Simulation summary

Task: estimate the PBE result for Si substituting for P in InAlPSb (P3m1) (11.1% Si).
Answer: theoretical gap between filled and empty levels 0.000 eV

Q: What does PBEsol give for a neutral Au vacancy in AuAlO2 (R-3m) (28-atom cell, from the pure elements)?
A: The formation energy is 0.1 eV.

Task: estimate the PBE result for Rb2Cd8AsP5 (P2/m).
Answer: energy of mixing from RbCd4As3 and RbCd4P3 in the R-3m structure -3.028 meV/atom

Task: estimate the PBE result for the GeSiO4 (010) surface (Pc) (21.4 Å slab).
Answer: theoretical band gap 2.8 eV